At the optB88-vdW level, the (100) surface of Y3Cu2 [Cmmm] (4.4 Å film) shows an electronic density of states near the Fermi level (within about 0.2 eV) of 1.417 states/eV per atom.
At the HSE12s level, BaCaZn [P4/nmm] shows an electronic density of states near the Fermi level (within about 0.2 eV) of 0.857 states/eV per atom.
According to PBEsol, a trigonal Co2Ru3(10-10) slab [No. 164] (6.8 Å thick film) has an electronic density of states near the Fermi level (within about 0.2 eV) of 1.397 states/eV per atom, a DOS spin polarization near EF of -11.44 % and a largest local magnetic moment (spin contribution) of 1.673 μ_B.
According to LDA, a 2D slab of monoclinic ordered Ga2S1.5Te1.5 [No. 8] (layer count 2) has an electronic density of states near the Fermi level (within about 0.2 eV) of 0.145 states/eV per atom.
At the r²SCAN level, orthorhombic Ga2IrZr [No. 63] shows an electronic density of states near the Fermi level (within about 0.2 eV) of 0.379 states/eV per atom.
According to r²SCAN, a 2D slab of rhombohedral Sn2NbS6 [No. 148] (1L) has an electronic density of states near the Fermi level (within about 0.2 eV) of 0.248 states/eV per atom.
At the HSE06 level, a (101) film of Ti3Ir2Pt (about 11 Å thick ({301} on the underlying tetragonal axes), with Ni for the outermost Ir) shows an electronic density of states near the Fermi level (within about 0.2 eV) of 0.567 states/eV per atom.
According to HISS, the (110) surface of RhAg3Zn4 [P4/mmm] (6.5 Å film) (remark: doubtful) has an electronic density of states near the Fermi level (within about 0.2 eV) of 0.250 states/eV per atom.
At the HSE06 level, a monoclinic Nb6Ta2Ti(001) slab [No. 12] (10.0 Å thick film) shows an electronic density of states near the Fermi level (within about 0.2 eV) of 1.034 states/eV per atom.
According to HSE06, a tetragonal CrTi2Zr2N5(110) slab [No. 107] (4.4 Å thick film) (remark: not the ground state) has an electronic density of states near the Fermi level (within about 0.2 eV) of 0.259 states/eV per atom, a DOS spin polarization near EF of -23.81 % and a largest local magnetic moment (spin contribution) of 3.094 μ_B.
According to WC, a hexagonal Ga6LaCa2(10-10) slab [No. 191] (12.7 Å thick film) has an electronic density of states near the Fermi level (within about 0.2 eV) of 0.798 states/eV per atom.
According to r²SCAN, the (11-20) surface of TiTa2NbMo4 [R-3m] (9.0 Å film) has an electronic density of states near the Fermi level (within about 0.2 eV) of 0.912 states/eV per atom.
According to PBEsol, a tetragonal BiRuSc2(110) slab [No. 123] (4.6 Å thick film) has an electronic density of states near the Fermi level (within about 0.2 eV) of 0.799 states/eV per atom.
According to LDA, a tetragonal Sn4Cu(100) slab [No. 125] (9.4 Å thick film) has an electronic density of states near the Fermi level (within about 0.2 eV) of 0.462 states/eV per atom.
At the r²SCAN level, the (001) surface of Ru2CuAl3 [Pmma] (12.6 Å film) shows an electronic density of states near the Fermi level (within about 0.2 eV) of 0.590 states/eV per atom.
At the r²SCAN level, Ti2Fe3Pt4 [C2/m] shows an electronic density of states near the Fermi level (within about 0.2 eV) of 0.604 states/eV per atom, a DOS spin polarization near EF of -23.62 %, a shear modulus (VRH average) of 80.19 GPa, a modulus of elasticity (Hill average) of 212.7 GPa, a largest local magnetic moment (spin contribution) of 3.162 μ_B and a Hill-averaged Poisson ratio of 0.326.
At the HSE06+D3(BJ) level, a 2D slab of monoclinic NbAsSe5 [No. 11] (layer count 2) (remark: doubtful) shows an electronic density of states near the Fermi level (within about 0.2 eV) of 0.275 states/eV per atom.
According to PBEsol, a tetragonal AgAuMg2Ba(100) slab [No. 107] (4.5 Å thick film) (remark: doubtful) has an electronic density of states near the Fermi level (within about 0.2 eV) of 0.495 states/eV per atom.
At the PBEsol+SOC level, a tetragonal USbSe(100) slab [No. 129] (4.1 Å thick film) shows an electronic density of states near the Fermi level (within about 0.2 eV) of 1.701 states/eV per atom, a largest local magnetic moment (spin contribution) of 2.215 μ_B and a maximum on-site orbital magnetic moment (absolute value) of 2.913 μ_B.
According to HSE06, a rhombohedral Al2PtBa(11-20) slab [No. 160] (10.9 Å thick film) (remark: doubtful) has an electronic density of states near the Fermi level (within about 0.2 eV) of 0.365 states/eV per atom.
According to WC, an orthorhombic Au2RhNb2(110) slab [No. 71] (9.3 Å thick film) has an electronic density of states near the Fermi level (within about 0.2 eV) of 0.857 states/eV per atom.
At the PBEsol level, orthorhombic PdTa3 [No. 65] shows an electronic density of states near the Fermi level (within about 0.2 eV) of 0.929 states/eV per atom, a mean Fermi velocity ⟨vF⟩ of 4.151 10⁵ m/s, a shear modulus (VRH average) of 66.49 GPa, a modulus of elasticity (Hill average) of 180.7 GPa, a Hill-averaged Poisson ratio of 0.359 and an aggregate compressional wave velocity VP of 4.338 km/s.
At the r²SCAN level, tetragonal BiSnInMg [No. 99] shows an electronic density of states near the Fermi level (within about 0.2 eV) of 0.432 states/eV per atom.
At the r²SCAN level, an orthorhombic SnRh5(010) slab [No. 65] (5.8 Å thick film) shows an electronic density of states near the Fermi level (within about 0.2 eV) of 1.411 states/eV per atom.